DFT results

ThSiSe (I4/mmm) / DFT (r2SCAN) / volume 23.7 Å³/atom
KSc4Zr3N8 (R-3m) / DFT (r2SCAN) / volume 12.5 Å³/atom
rock-salt LaO (Fm-3m) / DFT (r2SCAN) / volume 17.0 Å³/atom
Y6Zr3N8F2 (R-3m) / r2SCAN+rVV10 / volume 13.5 Å³/atom